{"formula": "SrIn2As2O7", "sg": "R32", "xc": "DFT-r2SCAN", "average net Bader charge per Sr atom [e]": 1.71, "average net Bader charge per In atom [e]": 1.90, "average net Bader charge per As atom [e]": 1.74, "average net Bader charge per O atom [e]": -1.28}
{"formula": "Sr2Ca6Mn7FeO24", "sg": "Amm2", "xc": "r²SCAN+U", "average net Bader charge per Sr atom [e]": 1.62, "average net Bader charge per Ca atom [e]": 1.64, "average net Bader charge per Mn atom [e]": 2.03, "average net Bader charge per Fe atom [e]": 1.99, "average net Bader charge per O atom [e]": -1.22}
{"formula": "LiAgTcCl6", "sg": "P-31c", "xc": "DFT-r2SCAN", "average net Bader charge per Li atom [e]": 0.91, "average net Bader charge per Ag atom [e]": 0.70, "average net Bader charge per Tc atom [e]": 1.71, "average net Bader charge per Cl atom [e]": -0.55}
{"formula": "Sc6Ru5Sn", "sg": "Immm", "xc": "DFT-r2SCAN", "average net Bader charge per Sc atom [e]": 1.49, "average net Bader charge per Ru atom [e]": -1.57, "average net Bader charge per Sn atom [e]": -1.06}
{"formula": "Y2Co2GeSiC", "sg": "Cm", "xc": "DFT-r2SCAN", "average net Bader charge per Y atom [e]": 1.71, "average net Bader charge per Co atom [e]": -0.26, "average net Bader charge per Ge atom [e]": -0.90, "average net Bader charge per Si atom [e]": -0.63, "average net Bader charge per C atom [e]": -1.38}
{"formula": "Cs2Bi2MnS5", "sg": "Pnma", "xc": "r²SCAN+rVV10", "average net Bader charge per Cs atom [e]": 0.81, "average net Bader charge per Bi atom [e]": 1.36, "average net Bader charge per Mn atom [e]": 1.16, "average net Bader charge per S atom [e]": -1.10}
{"formula": "Nb2SbO6", "sg": "C2/c", "xc": "DFT-r2SCAN", "average net Bader charge per Nb atom [e]": 2.71, "average net Bader charge per Sb atom [e]": 2.00, "average net Bader charge per O atom [e]": -1.24}
{"formula": "Sc5NbCo6", "sg": "Immm", "xc": "DFT-r2SCAN", "average net Bader charge per Sc atom [e]": 1.44, "average net Bader charge per Nb atom [e]": 0.82, "average net Bader charge per Co atom [e]": -1.34}
{"formula": "NaPu(HF2)2F2", "sg": "P21/c", "xc": "r²SCAN+U", "average net Bader charge per Na atom [e]": 0.91, "average net Bader charge per Pu atom [e]": 2.37, "average net Bader charge per H atom [e]": 0.74, "average net Bader charge per F atom [e]": -0.79}
{"formula": "Sc12GaAl3", "sg": "P4/mmm", "xc": "DFT-r2SCAN", "average net Bader charge per Sc atom [e]": 0.93, "average net Bader charge per Ga atom [e]": -2.37, "average net Bader charge per Al atom [e]": -2.37}
{"formula": "Li2Tl2GeTe4", "sg": "Fmm2", "xc": "r²SCAN+rVV10", "average net Bader charge per Li atom [e]": 0.87, "average net Bader charge per Tl atom [e]": 0.47, "average net Bader charge per Ge atom [e]": 0.44, "average net Bader charge per Te atom [e]": -0.78}
{"formula": "TaCoNiZn", "sg": "F-43m", "xc": "DFT-r2SCAN", "average net Bader charge per Ta atom [e]": 1.16, "average net Bader charge per Co atom [e]": -0.50, "average net Bader charge per Ni atom [e]": -0.70, "average net Bader charge per Zn atom [e]": 0.04}